tetragonal AsBrCaSr in P4/mmm by hybrid DFT (HSE06) => calculated energy band gap 0.41 eV
SnGe3O8 in Immm, +1.6% uniaxial strain along [010] by HSE06@PBE => calculated energy band gap 2.91 eV
cubic AlO2Tl in Fd-3m by SCAN => calculated energy band gap 2.41 eV
wurtzite AlP by hybrid DFT (HSE06) => calculated energy band gap 2.70 eV; vs expt.: AlP (zincblende, F-43m): band gap 2.43 eV (300 K, indirect)